First-principles data

Calculations on a Zn atom (bonded to 3 O and 1 H; to 4 O without the defect; 1.72 Å from the defect) at an O vacancy holding two H (charge +2; as one H on metal and a hydroxyl; the missing O was bonded to 1 Ga and 3 Zn; nearest metals Zn at 1.8 Å, Zn at 1.9 Å, Zn at 2.7 Å, Ga at 3.1 Å and In at 3.4 Å) in am-InGaZnO4 with LAK on r2SCAN geometries (remark: such values missed their lab check; a learned potential made the glass) yield a zinc-67 quadrupolar coupling C_Q of -16.0 MHz.